Simulation summary

MS-PBEl predicts that the (001) surface of LaPdSn (space group Pnma) (15.8 Å film) has an average DOS within approximately ±0.2 eV of the Fermi level of 0.627 states/eV per atom.